r2SCAN+U+rVV10 run on MgV2F12 [P21] finished: E_exf per unit area = 13.2 meV Å⁻²
r2SCAN+rVV10 run on Ta2Se [P4/nmm] finished: E_exf per unit area = 34.3 meV Å⁻², non-dispersion part of the exfoliation energy = 8.4 meV Å⁻²